Within PBEsol, Ba2Pd3 in Immm (on the lattice of Sr2Pd3) is found to have a lowest q = 0 optical phonon frequency ν_opt (minus sign if imaginary) of 69.09 cm⁻¹.